crystal & symmetry & case & theory & remark & result \\
\hline
rutile SnO2 & P42/mnm & N on O's site next to N on O's site, charge 0, spin 1, about C2h symmetry, nucleus: Sn with 6 O at 2.04 to 2.07 Å, 4.71 Å from the atom with the most spin, mean of 2 alike & DD-PBE0 on HSE06 geometries & - & spin density integrated over the atom's Voronoi cell -0.001 electrons \\
GaP (gallium phosphide) & - & Si dopant on a Ga site next to a N dopant on a P site (SiGa–NP), charge 0, spin 1/2, about Cs symmetry, nucleus: Ga with 1 N at 2.14 Å and 3 P at 2.39 to 2.40 Å, 3.32 Å from the atom with the most spin, mean of 2 alike & DD-PBE0 on HSE06 geometries & probably depends on the cell's size & spin density integrated over the atom's Voronoi cell 0.078 electrons \\
Si (silicon) & - & Mn in an interstitial position next to Au on a lattice site (Mn$_{\mathrm{i}}$–Au$_{\mathrm{Si}}$), charge +1, spin 3/2, about C3v symmetry, nucleus: Si with 4 Si at 2.35 to 2.37 Å, 6.08 Å from the atom with the most spin, mean of 6 alike & PBEsol on HSE06 geometries & may be spin-contaminated; sensitive to the k-mesh & spin density integrated over the atom's Voronoi cell -0.017 electrons \\
monoclinic HfO2 & P21/c & C on O's site next to Sr on Hf's site, charge -1, spin 1/2, on the O site with 3 Hf at a mean 2.08 Å, about C1 symmetry, nucleus: Hf with 7 O at 2.05 to 2.21 Å, 3.04 Å from the atom with the most spin & DD-PBE0 on HSE06 geometries & - & spin density integrated over the atom's Voronoi cell 0.009 electrons \\
4H-SiC & P63mc & B on Si's site next to Ge on Si's site, 4H polytype, charge 0, spin 1/2, on the hexagonal site of Si and the hexagonal site of Si, about C1 symmetry, nucleus: Si with 4 C at 1.86 to 1.90 Å, 1.86 Å from the atom with the most spin & HSE06 & - & spin density integrated over the atom's Voronoi cell 0.007 electrons; spin-up minus spin-down s occupation in the atom's PAW sphere -0.003 electrons; l = 1 component of the spin population in the atom's PAW sphere -0.006 electrons; atomic d spin population ρ$_{d}$ (PAW sphere) 0.010 electrons \\
Ge (germanium) & - & Pt on a lattice site (PtGe), at the measured lattice, charge -1, spin 1/2, about Cs symmetry, nucleus: Ge with 1 Pt at 2.37 Å and 3 Ge at 2.40 to 2.49 Å, 2.37 Å from the atom with the most spin & PBEsol on HSE06 geometries & not a gapped ground state in this method; sensitive to the k-mesh & spin density integrated over the atom's Voronoi cell 0.007 electrons \\
monoclinic zirconium dioxide & - & Os dopant on a Zr site (OsZr), charge +2, spin 1, about C1 symmetry, nucleus: Zr with 7 O at 2.04 to 2.27 Å, 3.46 Å from the atom with the most spin & HSE06 & - & spin density integrated over the atom's Voronoi cell 0.004 electrons; spin-up minus spin-down s occupation in the atom's PAW sphere 0.002 electrons; l = 1 component of the spin population in the atom's PAW sphere 0.001 electrons; atomic d spin population ρ$_{d}$ (PAW sphere) 0.001 electrons \\
GaN (gallium nitride) & - & F dopant on a N site next to an Al dopant on a Ga site (FN–AlGa), charge +1, spin 1/2, about Cs symmetry, nucleus: N with 4 Ga at 1.94 to 1.95 Å, 1.94 Å from the atom with the most spin, mean of 2 alike & r²SCAN on HSE06 geometries & this charge is never the stable one & spin density integrated over the atom's Voronoi cell 0.051 electrons \\
α-quartz silica & - & Be dopant on a Si site (BeSi), charge -1, spin 1/2, about C1 symmetry, nucleus: Si with 4 O at 1.61 Å, 4.25 Å from the atom with the most spin & r²SCAN on HSE06 geometries & - & spin density integrated over the atom's Voronoi cell 0.001 electrons \\
β-Si3N4 & P63/m & B on Si's site next to Ti on Si's site, charge 0, spin 1/2, about Cs symmetry, nucleus: Ti with 4 N at 1.86 to 1.96 Å, part of the defect, 1.96 Å from the atom with the most spin & HSE06 & - & spin density integrated over the atom's Voronoi cell -0.014 electrons; spin-up minus spin-down s occupation in the atom's PAW sphere -0.002 electrons; l = 1 component of the spin population in the atom's PAW sphere 0.003 electrons; atomic d spin population ρ$_{d}$ (PAW sphere) -0.020 electrons \\
HfZrO4 & Pc & Y on Zr's site next to Y on Zr's site, polar orthorhombic phase, Hf and Zr in alternate (001) planes, charge -1, spin 1/2, about C1 symmetry, nucleus: Y with 8 O at 2.15 to 3.05 Å, part of the defect, 2.4 Å from the atom with the most spin & DD-PBE0 on HSE06 geometries & this charge is never the stable one & spin density integrated over the atom's Voronoi cell -0.002 electrons \\